DFT results

cubic Co-Ni-Cu-In compound CoNiCuIn in F-43m, No. 216 by revPBE (remark: doubtful) => DOS within ~0.2 eV of E$_{F}$ 1.076 states/eV per atom
cubic RbSb$_{2}$ (rubidium antimonide) in Fd-3m, No. 227, cell parameters taken from KSb$_{2}$ by PBEsol+D3(BJ) (remark: doubtful) => DOS within ~0.2 eV of E$_{F}$ 0.898 states/eV per atom
Lu2VCrO6 in P4/mmm, on the lattice of Pr2VCrO6 by TPSS => DOS within ~0.2 eV of E$_{F}$ 0.296 states/eV per atom, DOS spin polarization near E$_{F}$ 70.63 %, maximum site-projected spin moment 2.665 Bohr magnetons
orthorhombic Fe-Ni compound Fe$_{2}$Ni in Cmme, No. 67 by LDA => DOS within ~0.2 eV of E$_{F}$ 1.084 states/eV per atom, DOS spin polarization near E$_{F}$ 4.04 %, maximum site-projected spin moment 2.265 Bohr magnetons
orthorhombic W-Co-Cu-Al compound W$_{2}$Co$_{2}$CuAl$_{3}$ in Pmmm, No. 47 by vdW-DF-cx => DOS within ~0.2 eV of E$_{F}$ 0.775 states/eV per atom
tetragonal In-Al compound InAl$_{2}$ in I4/mmm, No. 139 by GGA-PBE => DOS within ~0.2 eV of E$_{F}$ 0.415 states/eV per atom, average Fermi velocity 12.18 10⁵ m/s
cubic Ti$_{3}$AuC (titanium gold carbide) in Pm-3m, No. 221 by GGA-PBE => DOS within ~0.2 eV of E$_{F}$ 0.532 states/eV per atom, Voigt–Reuss–Hill shear modulus 111.2 GPa, Young's modulus (Voigt–Reuss–Hill average) 274.2 GPa, stiffness matrix element C11 362.7 GPa, stiffness matrix element C12 75.29 GPa, stiffness matrix element C44 93.61 GPa
hexagonal FeGe, shear strain of +2.4% between the [0001] and [1-100] directions by GGA-PBE => DOS within ~0.2 eV of E$_{F}$ 0.705 states/eV per atom, DOS spin polarization near E$_{F}$ -41.94 %, maximum site-projected spin moment 1.536 Bohr magnetons [measured: unstrained FeGe (hexagonal, P6/mmm): ordered moment 1.67 μB (for Fe, 4.2 K)]
tetragonal Ta-V-Ru compound TaVRu$_{2}$ in P4/mmm, No. 123, -2.25% (001) biaxial strain, out-of-plane dimension fixed by LDA => DOS within ~0.2 eV of E$_{F}$ 0.893 states/eV per atom, average Fermi velocity 3.840 10⁵ m/s
rutile-type WO$_{2}$ by SCAN (remark: doubtful) => DOS within ~0.2 eV of E$_{F}$ 0.276 states/eV per atom
cubic Co-Pt-Al compound CoPtAl$_{2}$ in Fm-3m, No. 225, cell parameters taken from CoNiAl$_{2}$ by r²SCAN => DOS within ~0.2 eV of E$_{F}$ 0.173 states/eV per atom, average Fermi velocity 10.29 10⁵ m/s, DOS spin polarization near E$_{F}$ 53.02 %, Voigt–Reuss–Hill shear modulus 130.7 GPa, Young's modulus (Voigt–Reuss–Hill average) 342.3 GPa, stiffness matrix element C11 415.3 GPa
GeSi2C2 in R3m by TPSS => DOS within ~0.2 eV of E$_{F}$ 0.243 states/eV per atom